Calculated properties

- Sc2CuGa8 in P4/mmm, F_i: BEEF-vdW interstitial fluorine binding energy 2.47 eV, V(host + one F atom) − V(host) 3.4 Å^3, M_tot(host cell + one F atom) − M_tot(host cell) 0.00 μB
- TiSn15Te16 in Im-3m: r2SCAN+rVV10 computed VBM–CBM gap 0.00 eV
- Li3Ti2V3O10 in P-1: HSE formation energy from the elements -2.76 eV atom⁻¹
- Mg3Ni2Al9 in Immm, (110)-oriented surface, no spin: r2SCAN+rVV10 (remark: perhaps lowered by a distortion) specific surface energy 1.12 J m-2
- hP12-WB2 in P63/mmc, (10-12) surface: the study of adsorption in HSE06+D4 (starting from r2SCAN's structures) HSE06-D4 Ead of O -1.52 eV
- Bi2Pt2O7 in Fd-3m, (111) surface: r²SCAN (remark: may be polar) specific surface energy 1.16 J m-2
- HgZnSe2 in R3m: rev-vdW-DF2 net magnetic moment μ 0.00 μB/atom
- Gd2Pd2In in P4/mbm, (201)-oriented surface: r²SCAN r²SCAN adsorption energy of H -0.52 eV, r²SCAN adsorption energy of N -0.82 eV, hydrogen adsorption energy minus nitrogen adsorption energy with the r2SCAN meta-GGA functional 0.293 eV
- La6Rh3Au in Amm2: r²SCAN net magnetic moment μ 0.00 μB/atom
- Ca24CuMg7O32 in Fmmm: r2SCAN0 computed VBM–CBM gap 4.47 eV
- Al4B6O15 in R3: r2SCAN+rVV10 density 2.83 g cm⁻³, energy above the convex hull of competing phases 13 meV/atom, cohesive energy of the solid 6.74 eV atom⁻¹
- Ba4O3 in R-3m: optB88-vdW atomic volume 25.9 Å³ per atom